First-principles data

compound & symmetry & case & theory & remark & isotropic hyperfine constant a(²⁵Mg) [MHz] & ²⁵Mg axial hyperfine parameter b (A∥ = a + 2b) [MHz] \\
\hline
MgO & Fm-3m & S on O's site, charge +1, spin 1/2, about D2h symmetry, nucleus: Mg with 6 O at 2.07 to 2.18 Å, 4.73 Å from the atom with the most spin, mean of 4 alike & DD-PBE0 on HSE06 geometries & the isotropic part lacks core polarization & 0.66 & -0.14 \\